Simulation summary

Crystal & System & Functional & Remark & Lowest single-hop diffusion barrier for N2 (q = 0) [eV] \\
\hline
molecular N2 at an interstitial site in a-InGaZnO4 with a reduced density of 5.53 g/cm³ & averaged over sites lining the voids & DD-PBE0 & a learned potential made the glass; not checked against measurements; a lower hop is often missed; one hop doesn't show how mobile it is & 1.85 \\